We ran PBEsol on randomly placed interstitial O atoms in CoSi2 (Fm-3m) (2.9 per 100 lattice sites) and found that its density of states at the Fermi level is 0.30 states/(eV atom). We ran a collision-limit estimate on ωB97M-V//PBE0-D3(BJ) on the gas-phase reaction Ti(iPr)4 → Ti(iPr)3 + iPr (remark: not checked against measurements) and found that its common logarithm of an upper bound on the high-pressure-limit rate constant in s⁻¹ at 200 °C is -5.5, its common logarithm of an upper bound on the high-pressure-limit rate constant in s⁻¹ at 300 °C is -1.1 and its common logarithm of an upper bound on the high-pressure-limit rate constant in s⁻¹ at 400 °C is 2.0. We ran rev-vdW-DF2 on Cl at the Rh(111)/bilayer graphene coincidence interface (solute coverage of one atom per 0.81 nm², surface unit cells matched 13:16, relative rotation 13.9°, -1.6% and -1.6% strain on graphene) (remark: the same calculation in r2SCAN missed its lab check; an idealized interface, with no sites tried inside the graphene) and found that its ΔW<sub>sep</sub> per solute atom (Rice-Wang), solute on the Rh fracture surface, negative for embrittlement is -1.95 eV. When a Zn atom (bonded to 5 O; 2.60 Å from the defect) at interstitial H (charge +1; as a hydroxyl; nearest metals Zn at 2.5 Å, Zn at 2.6 Å, In at 2.7 Å, Zn at 2.9 Å and Zn at 3.0 Å) in amorphous InGaZnO4 (cooled at 3 K/ps) is calculated with HSE06 on r²SCAN geometries (remark: such values missed their lab check; a learned potential made the glass), the zinc-67 quadrupolar coupling C_Q is 7.5 MHz.